DFT results

Calculations on the Σ83 (119)[1-10] symmetric tilt grain boundary in rock-salt TaC with RPBE (remark: not checked against measurements) yield a work of separation per unit area of 1.68 J/m2.
Calculations on Ca+V co-substituted rocksalt AlN (cation-site fractions: 25% Ca, 12.5% V) (stress-free, one quasi-random Al30Ca12V6N48 cell) with DFT-PBEsol (remark: the same calculation in HSE06 missed its lab check) yield a calculated band-gap energy (counting any defect levels) of 0.84 eV.
Calculations on the surface vacancy on fcc Rh(331) (in a larger cell of 180 sites, ideal cut) with RPBE (remark: not checked against measurements) yield an E<sub>form</sub> vs. bulk of 0.50 eV.
Calculations on C on N's site in Al7BN8 (space group Cm) (an ordered alloy, on the 2a site with 1 B + 3 Al neighbours at a mean 1.83 Å) with DFT-HSE06 yield a distance between C and its nearest neighbor B in the 0 charge state of 1.63 angstrom, a displacement of C from the lattice site in charge state 0 of 0.08 angstrom, a distance between C and its nearest neighbor B in the -1 charge state of 1.53 angstrom and a displacement of C from the lattice site in charge state -1 of 0.06 angstrom.
With B2GP-PLYP-D3(BJ)//ωB97X-D3(BJ), we obtain for the gas-phase dissociative electron attachment e⁻ + GeMe3 → GeMe2⁻ + CH3 (remark: not checked against measurements) an E<sub>th</sub> (thermochemical, 0 K) of 1.55 eV.
With DFT-HSE06, we obtain for Ag on Si's site next to interstitial H in diamond cubic Si (space group Fd-3m) (net spin 1 μB at charge -1 and 0 μB at charge -2) (remark: one charge would lose its carrier to a band; this level is far from its measurements; such values missed their lab check) an emission FWHM at 0 K for hole capture in charge state -2 of 0.11 eV.
Calculations on O1 Ti6 (space group P-31c) (r2SCAN structure) with DFT-r2SCAN yield a ρ₀λ product along a (constant mean free path approximation) of 26.0 ×10⁻¹⁶ Ω m², a ρ₀λ product along c (constant mean free path approximation) of 22.1 ×10⁻¹⁶ Ω m² and a ρλ (constant λ, from direction-averaged σ) of 24.6 ×10⁻¹⁶ Ω m².
With DFT-HSE06, we obtain for interstitial O near the interface of amorphous Al2O3 on amorphous InGa3Zn2O8 (0.9 Å into the amorphous InGa3Zn2O8 from interface 2, bonded to 1 Al + 1 Ga + 1 O at charge +2, bonded to 1 Ga + 1 In + 1 Zn at charge -2) (remark: one site in one model; a metastable level; the glass itself may hold the carrier; this method missed its lab check; includes rebonding) an ε<sub>vert</sub>(+1→0) − E<sub>VBM</sub>(a-InGa<sub>3</sub>Zn<sub>2</sub>O<sub>8</sub>) of 2.65 eV, an energy gained by relaxing the defect in charge state 0 from the geometry of charge state +1 of 1.99 eV and an offset ΔQ of the potential energy minima in the configuration coordinate diagram, +1/0 of 12.6 amu^½ Å.
Calculations on a C atom (bonded to 3 H and N; C-N 1.48 Å; one of 7 alike) of intact adsorbed Mo(NMe2)4 on amorphous Al2O3 with 7.2 OH per nm² (coverage 0.90 per nm²) with HSE06 ΔSCF on r2SCAN+rVV10 geometries (remark: its lab check passed, but had no case like this; one small patch, and a learned potential made the glass; the surface is metastable, as it has a lower form; at best metastable, as a reacted form is lower) yield a C 1s BE (vs. E<sub>vac</sub> of the adsorbate-free surface, one-point calibration to experiment) of 290.77 eV.
With r2SCAN+rVV10, we obtain for an N atom (in C8H25N4Sn; bonded to H, 2 C and Sn; donating an H bond to O) of reacted Sn(NMe2)4 (turned into C8H25N4Sn (with H from the slab, on Hf and O)) on amorphous HfO2 with 6.7 OH per nm² (coverage 0.84 per nm²) (remark: one small patch, and a learned potential made the glass; other products may be lower) a d(N–H) of 1.04 angstrom, a d<sub>min</sub>(N–C) of 1.46 angstrom, a longest N-C bond distance of 1.47 angstrom, a d(N–Sn) of 2.28 angstrom, a H···O distance of the donated hydrogen bond of 1.70 angstrom and a vertical distance above the highest heavy atom of the adsorbate-free surface of 0.7 angstrom.
Calculations on the reaction O-GaEt2* + NH3 → O-GaEt(NH2)* + C2H6 (co-reactant's ligand exchange; following O-H* + GaEt3 → O-GaEt2* + C2H6; the grafted Ga is bonded to one O and one OH of the surface) on SiO<sub>2</sub>(101) surface (α-cristobalite) bearing 4.9 OH/nm² as single silanols (1.63 nm² cell) with r2SCAN+rVV10 yield a difference in zero-point energy between the transition state and the adsorbed state of -0.10 eV, a zero-point vibrational contribution to the energy of the activated complex, relative to the separated reactants of 0.00 eV, a ZPE shift of the initial-state adsorption energy (before reaction) of 0.10 eV and a ZPE(separated products) − ZPE(separated reactants) of 0.02 eV.
With HSE06 on r2SCAN geometries, we obtain for an extra Rh atom in amorphous Al2O3 (charge +1, Fermi level at mid-gap, mean over cells' lowest sites) (remark: not checked against measurements; a learned potential made the glass) a solution energy with a gas-phase Rh atom as reference of -2.22 eV.